First-principles data

* ScCl (space group R-3m, No. 166): rev-vdW-DF2 calculated E<sub>gap</sub> 0.00 eV
* Na<sub>3</sub>AsS<sub>3</sub> (space group P2<sub>1</sub>3, No. 198), neutral vacant S site (VS): r²SCAN vacancy-induced Δμ<sub>tot</sub> 0.00 Bohr magnetons
* Rb<sub>16</sub>SrHg<sub>7</sub>F<sub>32</sub> (space group P4/mmm, No. 123), (100) face: r²SCAN (remark: perhaps lowered by a distortion) specific surface energy 0.24 J/m^2
* CuHg<sub>2</sub>AlTe<sub>4</sub> (space group I-42m, No. 121): r²SCAN cell volume per atom 31.2 Å3/atom
* Pt<sub>5</sub>TlSi (space group P4/mmm, No. 123), (001) face: r²SCAN energy of oxygen adsorption with the regularized-restored SCAN (r²SCAN) functional 1.376 eV, adsorption energy of OOH calculated with the r²SCAN functional 3.42 eV, r²SCAN adsorption energy difference ΔE_O − ΔE_OOH -2.04 eV
* Cu<sub>2</sub>MgIn<sub>2</sub>S<sub>5</sub> (space group Cm, No. 8): HSE06 calculated E<sub>g</sub> (direct) 1.29 eV
* HfSn<sub>15</sub>S<sub>32</sub> (space group R-3m, No. 166), (02-21) face: r²SCAN specific surface energy 0.37 J/m^2
* Gd3InN (space group Pm-3m): r²SCAN+rVV10 particle elongation (Gibbs–Wulff construction) 1, ECS flatness 1, Wulff area ratio A<sub>hkl</sub>/A<sub>total</sub> for the dominant form 36 %, area-averaged γ of the equilibrium crystal shape (ECS) 1.399 J/m^2, formation energy of a 5-nanometer particle -0.869 eV/atom, equilibrium morphology sphericity 0.97
* Ga2TeS2 (space group Cc): HSE06 ΔE<sub>f</sub> -0.61 eV/atom
* CsMg<sub>4</sub>P<sub>3</sub> (space group R-3m, No. 166), (0001) face, against: water: HSE06, as a correction to r²SCAN+rVV10 HSE06 ionisation potential (IP) 1.69 eV, HSE06 electron affinity -0.14 eV
* BaCa7F16 (space group Fm-3m): PBE0 density ρ 3.48 g/cm3, E<sub>compound</sub> − E<sub>competing</sub> phases 30 meV atom⁻¹
* Nb<sub>5</sub>W<sub>3</sub> (space group Cmmm, No. 65): r²SCAN net spin moment 0.00 μ_B/atom